Simulation summary

alpha-GaN, Ca_Ga–As_N pair, charge 0, spin 1/2, about C3v symmetry, nucleus: Ga with 4 N at 1.94 to 1.95 Å, 4.52 Å from the atom with the most spin, mean of 6 alike by HSE06 hybrid DFT (remark: the isotropic part lacks core polarization) -> smallest-magnitude principal value of the ⁶⁹Ga hyperfine tensor -3.52 MHz, middle principal value of A(⁶⁹Ga) by magnitude -6.68 MHz, ⁶⁹Ga A-tensor eigenvalue of largest magnitude -7.04 MHz